First-principles data

| Crystal | Space group | Functional | Result |
|---|---|---|---|
| Sr-Cu compound Sr2Cu7 | R-3m | DFT-r2SCAN | formation energy 0.0 eV/atom |
| scandium hafnium nitride (Sc4HfN4) | R-3m | DFT-r2SCAN | states at the Fermi level per eV per atom of its element (Sc 3d) 0.65; states at the Fermi level per eV per atom of its element (Hf 5d) 0.26; states at the Fermi level per eV per atom of its element (N 2p) 0.060 |
| Hf-Ni-Ir-In compound HfNiIrIn | F-43m | DFT-r2SCAN | permittivity at 633 nm (ε1) 3.8; permittivity at 633 nm (ε2) 13 |
| Ni2SbSe3 | R-3m | r²SCAN+rVV10 | net magnetic moment 0.0 μB/atom |
| gold germanide (Au3Ge) | Pmm2 | DFT-r2SCAN | interband ε2 (0.5 eV) 56; interband ε2 (0.75 eV) 65; interband ε2 (1 eV) 51; interband ε2 (1.25 eV) 38; interband ε2 (1.5 eV) 28; interband ε2 (2 eV) 19 |
| copper magnesium oxide (Cu2MgO4) | P3m1 | DFT-r2SCAN | magnetisation 0.44 T; spin polarisation at Fermi level 100 % |
| Nd-Re compound NdRe2 | P6_3/mmc | DFT-r2SCAN | states at Fermi level with spin-orbit coupling 0.82 per eV per atom |
| CuAuAl2 | Pmm2 | DFT-r2SCAN | shear modulus 41.0 GPa; Young's modulus 111 GPa; Poisson ratio 0.35; density 8.78 g/cm³; hydrostatic bulk modulus 117 GPa; universal anisotropy index 2.5 |
| C8H10N4O5 | P-1 | r²SCAN+rVV10 | elastic constant (C44) 5.7 GPa; elastic constant (C55) 7.6 GPa; elastic constant (C66) 9.3 GPa; elastic constant (C14) 0.1 GPa; elastic constant (C15) 1.6 GPa; elastic constant (C16) -1.0 GPa |
| La-Ag-Al compound LaAg2Al | P6_3/mmc | DFT-r2SCAN | volume 23 Å³/atom |
| C9H9N3O2S2 | P-1 | r²SCAN+rVV10 | electron mass (at 11° from [101]) 1.5 m_e; electron mass (at 13° from the normal to the ac plane) 4.2 m_e; electron mass (at 27° from [11−1]) 4.7 m_e |
| ReB2-type RuB2 | P6_3/mmc | DFT-r2SCAN | quadrupole coupling size (B) 0.504 MHz; highest NQR line (B) 0.252 MHz |